Computed values

* PtSeO₃ [P2₁/m]: HSE06+D3 calculated direct band gap 3.56 eV, calculated Eg (with SOC) 3.25 eV, density ρ 7.40 g/cm³, decomposition energy ΔEd (compound minus competing phases) 54 meV per atom
* magnesium hafnate [R-3], O vacancy (V_{O}): the study of a defect (r2SCAN, against HSE06's band edges) mid-gap defect formation enthalpy ΔHf(V_O) under extreme oxygen-poor growth conditions 0.31 eV
* NaAlGeSe₄ [I222]: r2SCAN+rVV10 bulk modulus K 23 GPa
* Ti₂Os₃Si [Cmcm]: r2SCAN ΔEf -0.7 eV atom⁻¹
* CsBaBiTeO₆ [F-43m]: r2SCAN density ρ 7.38 g/cm³, decomposition energy ΔEd (compound minus competing phases) 57 meV per atom, energy of cohesion 4.18 eV atom⁻¹
* Cd5SeS4 [I4/m]: HSE06 calculated direct band gap 1.30 eV, calculated Eg (with SOC) 0.97 eV
* La₂Au₂Al [Immm]: r2SCAN density ρ 9.20 g/cm³, decomposition energy ΔEd (compound minus competing phases) 85 meV per atom, energy of cohesion 4.43 eV atom⁻¹, DOS at EF 1.05 per eV per atom
* half-Heusler ZrIrSb, (110)-oriented surface: r2SCAN+rVV10 ionisation energy 4.2 eV
* Dy₂MgHfO₆ [P2₁/c]: DD-RSH-CAM (remark: 4f levels left out) calculated VBM–CBM gap 7.8 eV
* ordered TiGe₀.₅Si₁.₅ [Amm2], (113)-oriented surface: r2SCAN meta-GGA (r2SCAN) adsorption energy for *H -0.32 eV, DFT-r2SCAN CO adsorption energy -1.36 eV, r²SCAN adsorption energy difference ΔE_H − ΔE_CO 1.04 eV
* NaSr₂Si₂PN₆ [P2₁/c]: r2SCAN total magnetic moment per atom 0.0 μB/atom
* NiPt₃Be₂ [P4/mmm]: r2SCAN ΔEf -0.5 eV atom⁻¹
* calcium carbide-II: PBE0 total magnetic moment per atom 0.0 μB/atom
* CaBiO2Cl [I4mm], (105) surface: r2SCAN+rVV10 surface formation energy 0.6 J/m2
* vanadium monosulfide [Pmmn]: HSE06 calculated VBM–CBM gap 2.2 eV
* NiGa₁₆TiSn₆O₄₀ [P1], (010)-oriented surface, non-spin-polarized: r2SCAN surface formation energy 1.1 J/m2